DFT results

Fe2Si2Th (I4/mmm) (-3.6% uniaxial strain along [100]) was studied in r2SCAN, where its calculated bandgap equals 0.00 eV.